formula & case & method & remark & shift in Al 2p3/2 core ionisation energy relative to aluminum attached to 3 I in AlI3 gas [eV] \\
\hline
surface-hydroxylated (0001) α-Al2O3 (areal density of bridging OH = 15.3 nm⁻²) & Al atom (bonded to 3 I, and to 3 O of the surface) of intact adsorbed AlI3, 0.73 nm⁻² coverage & HSE06 ΔSCF on r2SCAN+rVV10 geometries & not checked against measurements & -2.93 \\